* CoFeSi in Pnma: r²SCAN K$_{0}$ 187 GPa
* lanthanum vanadite in Pnma: r²SCAN K$_{0}$ 180 GPa
* ZnMg$_{2}$P$_{2}$ in P3m1: r²SCAN K$_{0}$ 71 GPa
* Mn$_{8}$H$_{5}$ in P-4m2: r²SCAN K$_{0}$ 101 GPa